formula  case  functional  remark  harmonic wavenumber (intensity-weighted mean) [cm-1]
α-cristobalite SiO2(101) with a single-silanol density of 4.9 nm⁻²  band of the Si-O stretch of OH bonded to Si (mixed with the motion of the slab's own bonds; the lower in wavenumber of 2 such; 2 modes per cell) at the reacting site after the step O-H* + Si(nPr)(OMe)3 → O-Si(nPr)(OMe)2* + MeOH, 1.6 nm² surface cell  DFT-PBEsol  such values missed their lab check in r2SCAN+rVV10; the product may have lower forms  893